Simulation summary

When La3YAg4 (space group P4/mmm) is calculated with r²SCAN, the wavelength (dip in reflectance) is 570 nm and the reflectance (dip in reflectance) is 44 %.
We ran r²SCAN on Sr3Al5 (space group P63/mmc) and found that its wavelength (dip in reflectance) is 740 nm and its reflectance (dip in reflectance) is 49 %.
When Ni4Zn3Sn (space group I4/mmm) is calculated with r²SCAN, the wavelength (dip in reflectance) is 410 nm and the reflectance (dip in reflectance) is 32 %.
When Ba3Ag3Zn8 (space group Immm) is calculated with r²SCAN, the wavelength (dip in reflectance) is 510 nm and the reflectance (dip in reflectance) is 52 %.
We ran r²SCAN on CrMnFe2 (space group P4mm) and found that its wavelength (dip in reflectance) is 440 nm and its reflectance (dip in reflectance) is 52 %.
We ran r²SCAN on Ba3Ga2Al3 (space group P6_3/mmc) and found that its wavelength (dip in reflectance) is 480 nm and its reflectance (dip in reflectance) is 49 %.
We ran r²SCAN on Y2Ir4ZnGa3 (space group P-4m2) and found that its wavelength (dip in reflectance) is 510 nm and its reflectance (dip in reflectance) is 53 %.
When La4MgZn3 (space group Pmmm) is calculated with r²SCAN, the wavelength (dip in reflectance) is 650 nm and the reflectance (dip in reflectance) is 58 %.
We ran r²SCAN on Ba3Au2Zn (space group P4/mmm) and found that its wavelength (dip in reflectance) is 400 nm and its reflectance (dip in reflectance) is 14 %.
We ran r²SCAN on TiNbMoAl (space group F-43m) and found that its wavelength (dip in reflectance) is 600 nm and its reflectance (dip in reflectance) is 52 %.
We ran r²SCAN on Ni2ZnGe (space group Fm-3m) and found that its wavelength (dip in reflectance) is 630 nm and its reflectance (dip in reflectance) is 36 %.
When SrPdZnGa (space group R3m) is calculated with r²SCAN, the wavelength (dip in reflectance) is 510 nm and the reflectance (dip in reflectance) is 51 %.
We ran r²SCAN on Sr3Ni2Cu2As4 (space group P-3m1) and found that its wavelength (dip in reflectance) is 630 nm and its reflectance (dip in reflectance) is 27 %.
When Pd2PtAu9 (space group P4/mmm) is calculated with r²SCAN, the wavelength (dip in reflectance) is 520 nm and the reflectance (dip in reflectance) is 49 %.
When SrAgAs (space group P-62m) is calculated with r²SCAN, the wavelength (dip in reflectance) is 640 nm and the reflectance (dip in reflectance) is 35 %.
We ran r²SCAN on Hf2PdZn3 (space group Fmmm) and found that its wavelength (dip in reflectance) is 740 nm and its reflectance (dip in reflectance) is 54 %.
We ran r²SCAN on Zn3GaO4 (space group I-42m) and found that its wavelength (dip in reflectance) is 500 nm and its reflectance (dip in reflectance) is 0.0 %.
When TiNbO4 (space group Cmmm) is calculated with r2SCAN+U, the wavelength (dip in reflectance) is 560 nm and the reflectance (dip in reflectance) is 9 %.
We ran r2SCAN+U on LaNiO3 (space group I4/mcm) and found that its wavelength (dip in reflectance) is 500 nm and its reflectance (dip in reflectance) is 12 %.
We ran r²SCAN on Mg4Pt2AgAu (space group R-3m) and found that its wavelength (dip in reflectance) is 610 nm and its reflectance (dip in reflectance) is 72 %.
When Ti2SnS4 (space group C2/m) is calculated with r²SCAN, the wavelength (dip in reflectance) is 440 nm and the reflectance (dip in reflectance) is 25 %.
We ran r²SCAN on Y2Zn5Al3 (space group Ibam) and found that its wavelength (dip in reflectance) is 600 nm and its reflectance (dip in reflectance) is 51 %.
We ran r²SCAN on Pt6InAs (space group P4/mmm) and found that its wavelength (dip in reflectance) is 580 nm and its reflectance (dip in reflectance) is 58 %.
We ran r²SCAN on ScFeCoSi2 (space group I-4m2) and found that its wavelength (dip in reflectance) is 500 nm and its reflectance (dip in reflectance) is 36 %.